Computed values

r2SCAN with half a core hole gives an O atom (neighbours Ga at 1.83 Å (which has 4 O), Ga at 1.89 Å (4 O), Zn at 1.94 Å (4 O)) in underdense amorphous InGaZnO<sub>4</sub> of density 5.24 g/cm³ (defect-free, melt-quenched sample 4, broadened by 1 eV, energy scale aligned to the experimental peak of ZnO) (remark: such values missed their lab check; a learned potential made the glass) an O K-edge absorption onset at a cross section of 0.25 Mb of 533.09 eV, a normalized first moment of the O K-edge XAS spectrum over 528–548 eV of 539.26 eV, an E<sub>peak</sub> (O K-edge XAS, peak 1 of 2) of 536.9 eV and a position of the 2nd of 2 oxygen K-edge absorption peaks of 538.3 eV.